Calculated properties

compound	space group	theory	mean atomic volume [Å³ per atom]
YVSe4	I41/a, #88	DFT-r2SCAN	25.2